Simulation summary

Within harmonic transition-state theory on rev-vdW-DF2, the Al(C2H5)3F* + IrF5* → Al(C2H5)2F* + Ir(C2H5)F5* step on the (110) surface of IrAl with mixed Al/Ir termination (remark: this method missed its lab check on barriers; a lower path, on which other bonds change too, may exist; only an estimate, as no saddle converged; further bonds break past the saddle) is found to have a 300 °C reverse rate constant per site at unit coverages, log10(k/s⁻¹) of -3.5.
Within r²SCAN+rVV10, SiMe2Cl2 adsorbed on bare Si(100), with buckled dimers (p(2×2)) (coverage 0.85 per nm², intact) (remark: at best metastable, as a reacted form is lower in r2SCAN+rVV10) is found to have a shortest Cl_ads–Si_surf bond distance of 2.50 Å, a largest change in Si-Cl bond length on adsorption of 0.083 Å and a largest change in Si-C bond length on adsorption of -0.011 Å.
HfCl4 adsorbed on methylated amorphous SiO2 (a model of SiOCH), with 2.8 Si-CH3 and 1.4 OH per nm² (1.45 nm² cell) was studied in transition-state theory on ωB97M-V//r²SCAN+rVV10 (remark: not checked against measurements; one patch of a glass that a learned potential made; the slab may have a lower form), where its activation energy for molecular desorption from the Arrhenius equation at 250 °C equals 0.99 eV, its log10 k_des (k_des in s⁻¹) for desorption of the intact molecule at 150 °C equals 4.9, its log10 k_des (k_des in s⁻¹) for desorption of the intact molecule at 250 °C equals 7.2, its log10 k_des (k_des in s⁻¹) for desorption of the intact molecule at 350 °C equals 8.7 and its log10 k_des (k_des in s⁻¹) for desorption of the intact molecule at 450 °C equals 9.8.
the gas-phase reaction GeCl2(NMe2)2 → GeCl2(NMe2) + NMe2 was studied in a collision-limit estimate on CCSD(T)//PBE0-D3(BJ) (remark: not checked against measurements), where its upper limit of log10 k∞ (k∞ in s⁻¹) at 200 °C equals -13.8, its upper limit of log10 k∞ (k∞ in s⁻¹) at 300 °C equals -7.8 and its upper limit of log10 k∞ (k∞ in s⁻¹) at 400 °C equals -3.6.
Within r²SCAN+rVV10, an O atom (bonded to C, and to Mo of the surface; accepting an H bond from O) of intact adsorbed acetylacetone (enol) on clean Mo(110) (coverage 0.89 per nm²) is found to have an internuclear distance of the oxygen-carbon bond of 1.37 Å, an O–Mo(surf) bond length of 2.04 Å, a d(H···A) of the H-bond accepted from O of 1.65 Å and a height along the surface normal, measured from the adsorbate-free slab's topmost heavy atom of 2.1 Å.
Within RPBE-D3//r²SCAN+rVV10, atomic Cl adsorbed on InP(100)-(2×2), ending in P dimers with one H each (coverage 0.72 per nm²) (remark: not checked against measurements; a self-trapped state could be lower; the gap nearly closes, so it's sensitive to the cell and method) is found to have an adsorption energy, defined as E(adsorbate/surface) − E(surface) − E(free adsorbate) of -2.30 eV and an adsorption energy relative to ½ Cl2 of -1.01 eV.
SiH2CH3* → CH3* + SiH2* on the Si-terminated HfSi(210) surface (b < c < a) was studied in RPBE//rev-vdW-DF2 (remark: the barrier may be far too high, as the path may not begin at the reactant's lowest pose), where its activation energy from the adsorbed reactant equals 1.37 eV.
F/diamond(100), coverage 19.8 F nm⁻², adsorbed on the clean 2×1 reconstruction with symmetric dimers (1.01 nm² cell) was studied in r²SCAN+rVV10 (remark: a rebuilt layer, which a real surface needn't reach; r2SCAN+rVV10's magnetism here may be an artefact; this coverage is unstable against its neighbours, or a lower structure was missed; this method missed its lab check on level shifts), where its vacuum-level shift ΔE_vac from the unmodified surface, with the slab-interior potential as reference equals 1.46 eV.
Within HISS, an O vacancy that has trapped two H in amorphous In–Zn oxide of composition In:Zn = 1:5 (mean over sites) (remark: a learned potential made the glass; not checked against measurements; a larger cell would probably lower r2SCAN's barrier at most sites) is found to have a lowest single-step Ea (2 M–H → M–H + O–H, q = 0) of 1.47 eV.
Within r²SCAN on HSE06 geometries, Pt incorporated on the Ga sublattice (Pt_{Ga}) in InGaZnO4 (P2/m, #10) (Ga and Zn ordered in rows, charge +2, spin 1/2, about C1 symmetry, nucleus: O with 1 Pt at 1.91 Å, 1 Ga at 1.93 Å and 1 Zn at 2.13 Å, 1.91 Å from the atom with the most spin) (remark: in a test radical the isotropic part was over 25% off the all-electron value) is found to have an isotropic hyperfine parameter a for ¹⁷O of -45.5 MHz and a ¹⁷O dipolar hyperfine coupling T (A∥ = a_iso + 2T) of -22.3 MHz.
Ag grown pseudomorphically on Ru(0001) was studied in rev-vdW-DF2 (remark: the same calculation in r2SCAN+rVV10 missed its lab check on wetting), where its film growth energy per atom for ML 1 with unstrained bulk metal as the reference (negative sign = wetting) equals -0.27 eV, its formation energy per atom of monolayer 2 relative to the unstrained bulk metal equals 0.06 eV, its formation energy per atom of monolayer 3 relative to the unstrained bulk metal equals 0.13 eV, its Δγ for the first monolayer, bulk-metal reference equals -0.68 J m-2, its adsorption energy per atom of the first monolayer, free-atom reference (positive = exothermic) equals 3.04 eV and its energy change per atom on swapping the first monolayer with the substrate's outermost layer equals 1.43 eV.
the elementary step H2* + Cl* ⟶ HCl* + H* on Cl-precovered Rh(111) at 4.0 Cl per nm² (1.01 nm² cell) was studied in rev-vdW-DF2 (remark: this method missed its lab check on clean surfaces' barriers; a stray imaginary mode, so a lower structure may lie near; DFT didn't follow the whole path; the top lies below the separated reactants or products), where its reaction barrier referenced to the separately adsorbed reactants equals 0.46 eV.
Within HSE06 ΔSCF on r²SCAN+rVV10 geometries, a C atom (bonded to 2 O and C) of intact adsorbed acetic acid on amorphous Al2O3 with a surface fluorine density of 7.2 nm⁻² (coverage 0.90 per nm²) (remark: not checked against measurements; one small patch, and a learned potential made the glass; the surface is metastable, as it has a lower form; less sure, as electrons probably drifted into a level that the hole pulls down) is found to have a C 1s core-level shift with respect to C bound to 2 O and another C in gaseous AcOH of 1.57 eV.
Within transition-state theory on r²SCAN+rVV10, the reaction MoCl5 → MoCl4* + Cl* at a full inhibitor layer of trimethoxy(propyl)silane (bound by Si(nPr)(OMe)3 → SiC6H15O3* + ½ H2; 1.9 per nm²), less one molecule per cell, on clean Ru(0001) (1.57 nm² cell, gas at 10 Pa) (remark: not checked against measurements; with estimated vibrations) is found to have an Arrhenius activation energy for reaction from the adsorbed state (400 °C) of 0.24 eV, a log10 of the prefactor of the reaction from the adsorbed state in s⁻¹ at 400 °C of 13.2, a log10 of the forward rate constant from the adsorbed state (s⁻¹) at 400 °C of 11.4 and a log10 of the site-normalized forward reaction rate in s⁻¹ at 400 °C, treating the reaction as irreversible of 4.1.
dissociative electron capture by gaseous SiF3Cl to give SiF2Cl⁻ and atomic fluorine was studied in PBE0-D3(BJ)//ωB97X-D3(BJ) (remark: not checked against measurements), where its thermochemical onset at 0 K equals 4.10 eV.
Within DFT-HSE06, F on O's site in rutile TiO2 (P42/mnm) (charge 0, spin 1/2, about Cs symmetry, nucleus: Ti with 6 O at 1.91 to 2.03 Å, 3.54 Å from the atom with the most spin) (remark: hardly checked against measurements for such a metal; much of the isotropic part may be the PAW potential's error; the orbital term is left out, and may be large) is found to have a ⁴⁷Ti principal hyperfine coupling constant (smallest in magnitude) of -2.83 MHz, a principal titanium-47 hyperfine parameter of intermediate magnitude of -2.85 MHz, a ⁴⁷Ti hyperfine matrix eigenvalue with the largest absolute value of -4.14 MHz and a core-polarization (CP) term of the ⁴⁷Ti contact hyperfine interaction of 1.08 MHz.
the reaction SiH4* + F* → SiH3* + HF* on Mo/Si-terminated tetragonal MoSi2(110) was studied in rev-vdW-DF2, where its r(Si···H) of the scissile bond in the transition structure equals 1.93 Å, its TS H···F distance (bond formation) equals 1.24 Å, its magnitude of the TS imaginary frequency with the slab atoms held fixed equals 1065 cm^-1, its net Bader charge of the adsorbate at the transition state equals -0.65 e and its ZPE correction to the forward barrier equals -0.03 eV.
Within PBE0-D3(BJ), gaseous BMe2(CF3) is found to have a shortest B–C bond distance between the central atom and a ligand of 1.550 Å, a longest B–C distance from central atom to ligand of 1.616 Å, an IAO atomic charge at the B centre of 0.36 e and a net Bader charge on the B center of 2.01 e.
Nb solute atom at an W lattice site, coherent TB on (112), in W (Im-3m, #229) was studied in DFT-r2SCAN, where its Q_Bader(Nb), site nearest the fault plane equals 0.87 e, its dNN(Nb), site closest to fault plane equals 2.764 Å, its Bader charge on Nb in the bulk-like region far from the fault equals 0.85 e, its shortest interatomic distance to Nb at a site far from the fault equals 2.76 Å and its relaxation volume at a bulk-like site far from the fault plane equals 1.7 Å^3.
Within DFT (LDA), monoclinic ZrO2, space group P21/c, doped with magnesium (3.12% of cation sites) and containing 1.56% compensating oxygen vacancies (clamped to the polar phase's (001) plane at -1% biaxial strain, in its own lowest orientation, one quasi-random Zr31MgO63 cell) (remark: not checked against measurements) is found to have an energy above the polar Pca2_1 film of -27.8 meV per formula unit.
A surface Hf atom (bonded to 6 O, and to N of the adsorbate; 3.2 Å below the adsorbate-free surface's top heavy atom) beside intact adsorbed SiMe2(NMe2)2 on amorphous HfO2 surface at a coverage of 6.7 OH per nm² (coverage 0.84 per nm²) was studied in r²SCAN ΔSCF on r²SCAN+rVV10 geometries (remark: its lab check passed, but had no case like this; one small patch, and a learned potential made the glass; less sure for a transition metal in a compound), where its Hf 4f7/2 binding energy shift relative to the substrate peak equals 0.27 eV, its Hf 4f7/2 initial-state shift vs. the substrate line equals 0.27 eV and its Hf 4f7/2 XPS shift due to final-state effects, measured from the substrate's own peak equals 0.00 eV.
Within r²SCAN+rVV10, polar orthorhombic (Pca21) Hf0.5Zr0.5O2 with Er on 6.25% of the cation sites and compensating vacancies on 1.56% of the O sites (stress-free, one quasi-random Hf15Zr15Er2O63 cell, uniform polarization reversal through the tetragonal structure) (remark: this method missed its lab check; real films switch at far lower fields) is found to have a theoretical intrinsic coercivity from the steepest slope of the polarization-reversal path, forward of 10.7 MV/cm and a theoretical intrinsic coercivity from the steepest slope of the polarization-reversal path, backward of 8.9 MV/cm.
the reaction HOCH2CH2OH(g) + e⁻ → CH2OH⁺(g) + CH2OH⁻(g) + e⁻ (parent molecule: ethylene glycol) was studied in ωB97M-V//ωB97X-D3(BJ) (remark: not checked against measurements), where its thermochemical onset at 0 K equals 11.26 eV.
the aqueous ligand substitution [PdCl3(H2O)]⁻ + Cl⁻ → [PdCl4]²⁻ + H2O was studied in DLPNO-CCSD(T)/CBS//B3LYP-D4 plus ωB97M-V/SMD solvation with no outer waters (remark: the same calculation in ωB97M-V/SMD missed its lab check; the method's mean absolute error on like measurements is 9.5 log units), where its log stability constant (log₁₀ K) at 25 °C equals 5.4.
Al incorporated on the In sublattice (Al_{In}) in c-In2O3 (on the In site with 6 O neighbours at a mean 2.19 Å, net spin 1 μB at charge +1 and 0 μB at charge 0, in a metastable form at charge 0) was studied in DD-r²SCAN, where its configuration-coordinate difference ΔQ between the q = +1 and q = 0 equilibrium geometries equals 2.97 amu^½ Å and its maximum ionic displacement between the +1 and 0 charge states equals 0.29 Å.
Within LAK on r²SCAN geometries, an O atom (neighbours Ga at 1.93 Å (which has 5 O), Zn at 1.98 Å (4 O), In at 2.25 Å (5 O), In at 2.37 Å (5 O); 2.55 Å from the defect) at an O vacancy (charge 0; the missing O was bonded to 1 In, 1 Ga and 1 Zn; nearest metals Ga at 1.4 Å, In at 1.8 Å, Zn at 2.0 Å, In at 3.6 Å and In at 3.8 Å) in amorphous In-Ga-Zn oxide (In:Ga:Zn = 2:1:1) (remark: such values missed their lab check; a learned potential made the glass; the sign means little, as η is near 1) is found to have a ¹⁷O quadrupole coupling C_Q (eQV_zz/h) of -3.40 MHz and a η (EFG) of 0.94.
Within ωB97M-V//ωB97X-D3(BJ), gaseous ZrCl2(NH2)⁻ (anion of: amidodichlorozirconium) is found to have a GS spin multiplicity of 1.
A Zn atom (bonded to 4 O; 3.77 Å from the defect) (the lower in coupling of 2 such) at an O vacancy holding two H (charge 0; as two H on metals; the missing O was bonded to 2 Ga and 1 Zn; nearest metals Ga at 1.7 Å, Zn at 2.0 Å, Ga at 2.0 Å, Ga at 3.1 Å and In at 3.4 Å) in amorphous mixed oxide of indium, gallium and zinc in the atomic proportions 1:3:2 was studied in LAK on r²SCAN geometries (remark: such values missed their lab check; a learned potential made the glass; the sign means little, as η is near 1), where its C_Q (e²qQ/h) of ⁶⁷Zn equals 17.3 MHz.
Within one-shot HSE06 on r²SCAN+rVV10 orbitals and geometries, a substrate-free HfO2 film 6 cation layers thick, cut parallel to the (101) plane of the tetragonal P42/nmc crystal (indexed on a 3.6 × 3.6 × 5.2 Å cell, bare, doped with 2 Nd for Hf and 1 O vacancy per 45 Å² cell, dopants in the middle layers) (remark: not checked against measurements; includes the doped film's leaving its phase) is found to have a solution energy (taking up hexagonal Nd2O3 and giving off monoclinic HfO2) of -0.858 eV per Nd.
antipolar orthorhombic Pbca ZrO2 with a scandium cation fraction of 6.25% and a compensating oxygen-vacancy concentration of 1.56% of O sites (clamped to the polar phase's (001) plane at -3% biaxial strain, in its own lowest orientation, one quasi-random Zr30Sc2O63 cell) was studied in DFT (LDA) (remark: not checked against measurements), where its energy above the polar Pca2_1 film equals -82.8 meV per formula unit.
An In atom (bonded to 6 O at 2.08 to 2.40 Å) (the higher in coupling of 2 such) in amorphous mixed oxide of indium, gallium and zinc in the atomic proportions 4:2:3 (defect-free, quenched sample 2) was studied in HSE06 on r²SCAN geometries (remark: such values missed their lab check, which had only other elements; a learned potential made the glass), where its QCC C_Q for In-115 equals 291 MHz.
the gas-phase dissociative ionization e⁻ + PH(iPr) → P(iPr) + H⁺ + 2 e⁻ was studied in B2GP-PLYP-D3(BJ)//ωB97X-D3(BJ) (remark: not checked against measurements), where its thermochemical onset at 0 K equals 16.72 eV.